An isolated sheet of ScSbSeTe₂ [R3m] (2 layers thick) was studied in r2SCAN+D3(BJ) (remark: doubtful), where its EA equals 4.03 eV.